crystal  space group  case  method  remark  result
IrCo2Pt  R-3m  (11-20) surface, 6.6 Å film  hybrid DFT (HSE06)  doubtful: it includes the strain energy of another functional's geometry  surface energy 2.1 J m-2
RuCoAl  F-43m  neutral antisite Al on the Co sublattice (Al(Co)), 24-atom cell, from the pure elements  DFT (PBEsol)  -  formation energy -1.4 eV